Calculated properties

According to r2SCAN+rVV10, C10H10Br4Cl2CuN2 (C2/c) has an avg. Bader vol. (N) of 13.9 Å^3, an avg. Bader vol. (H) of 5.2 Å^3, an avg. Bader vol. (Cu) of 13.9 Å^3, an avg. Bader vol. (C) of 10.5 Å^3, an avg. Bader vol. (Br) of 39.9 Å^3 and an avg. Bader vol. (Cl) of 29.0 Å^3.
According to r2SCAN, Pt2FeAl (P4/mmm) has an avg. Bader vol. (Pt) of 20.6 Å^3, an avg. Bader vol. (Fe) of 10.6 Å^3 and an avg. Bader vol. (Al) of 4.6 Å^3.
According to r2SCAN, rhodium iridium indium boride (RhIr2InB) (P4/mmm) has an avg. Bader vol. (Rh) of 15.3 Å^3, an avg. Bader vol. (Ir) of 17.7 Å^3, an avg. Bader vol. (In) of 14.2 Å^3 and an avg. Bader vol. (B) of 5.6 Å^3.
According to r2SCAN+rVV10, C4H8Cl4O2Re (C2/c) has an avg. Bader vol. (Re) of 11.4 Å^3, an avg. Bader vol. (H) of 6.2 Å^3, an avg. Bader vol. (C) of 8.3 Å^3, an avg. Bader vol. (O) of 13.5 Å^3 and an avg. Bader vol. (Cl) of 29.5 Å^3.
At the r2SCAN+rVV10 level, C6H12Cl2CuN4O4 (P21/c) shows an avg. Bader vol. (Cu) of 9.7 Å^3, an avg. Bader vol. (C) of 6.6 Å^3, an avg. Bader vol. (O) of 14.8 Å^3, an avg. Bader vol. (N) of 15.6 Å^3, an avg. Bader vol. (H) of 3.7 Å^3 and an avg. Bader vol. (Cl) of 33.2 Å^3.
At the r2SCAN+rVV10 level, C10H10Br2CdN2S2 (Fdd2) shows an avg. Bader vol. (N) of 13.0 Å^3, an avg. Bader vol. (H) of 5.6 Å^3, an avg. Bader vol. (Cd) of 19.8 Å^3, an avg. Bader vol. (C) of 10.8 Å^3, an avg. Bader vol. (S) of 30.6 Å^3 and an avg. Bader vol. (Br) of 41.8 Å^3.
At the r2SCAN level, strontium ytterbium americium oxide (Sr2YbAmO6) (P21/c) shows an avg. Bader vol. (Sr) of 16.8 Å^3, an avg. Bader vol. (Yb) of 12.0 Å^3, an avg. Bader vol. (Am) of 14.3 Å^3 and an avg. Bader vol. (O) of 14.7 Å^3.
At the r2SCAN+rVV10 level, Na3Sr3Sb2P (P-62m) shows an avg. Bader vol. (Na) of 10.4 Å^3, an avg. Bader vol. (Sr) of 22.5 Å^3, an avg. Bader vol. (Sb) of 57.6 Å^3 and an avg. Bader vol. (P) of 51.4 Å^3.
According to r2SCAN, rubidium potassium copper phosphide (RbK2Cu3P2) (R-3m) has an avg. Bader vol. (Rb) of 28.1 Å^3, an avg. Bader vol. (K) of 20.5 Å^3, an avg. Bader vol. (Cu) of 19.2 Å^3 and an avg. Bader vol. (P) of 31.3 Å^3.
At the r2SCAN+rVV10 level, strontium hafnium telluride (SrHfTe3) (C2) shows an avg. Bader vol. (Sr) of 20.3 Å^3, an avg. Bader vol. (Hf) of 15.2 Å^3 and an avg. Bader vol. (Te) of 47.9 Å^3.
According to r2SCAN+rVV10, C14H16F5N3O (P-1) has an avg. Bader vol. (C) of 8.2 Å^3, an avg. Bader vol. (H) of 6.8 Å^3, an avg. Bader vol. (O) of 12.0 Å^3, an avg. Bader vol. (N) of 13.7 Å^3 and an avg. Bader vol. (F) of 15.8 Å^3.
At the r2SCAN+U level, silver copper cadmium chloride (Ag2CuCdCl6) (P1) shows an avg. Bader vol. (Ag) of 20.7 Å^3, an avg. Bader vol. (Cu) of 11.3 Å^3, an avg. Bader vol. (Cd) of 16.2 Å^3 and an avg. Bader vol. (Cl) of 26.3 Å^3.
According to r2SCAN, SrPtAs (I41md) has an avg. Bader vol. (Sr) of 18.1 Å^3, an avg. Bader vol. (Pt) of 27.3 Å^3 and an avg. Bader vol. (As) of 24.1 Å^3.
At the r2SCAN level, barium zinc germanide (Ba2ZnGe) (P21/m) shows an avg. Bader vol. (Ba) of 33.3 Å^3, an avg. Bader vol. (Zn) of 32.1 Å^3 and an avg. Bader vol. (Ge) of 40.6 Å^3.
At the r2SCAN level, intermetallic La6ZnIn5 (Cmmm) shows an avg. Bader vol. (La) of 26.4 Å^3, an avg. Bader vol. (Zn) of 28.5 Å^3 and an avg. Bader vol. (In) of 35.7 Å^3.
According to r2SCAN, intermetallic CrRh4CuGa2 (P4/mmm) has an avg. Bader vol. (Cr) of 9.5 Å^3, an avg. Bader vol. (Rh) of 16.1 Å^3, an avg. Bader vol. (Cu) of 10.5 Å^3 and an avg. Bader vol. (Ga) of 10.9 Å^3.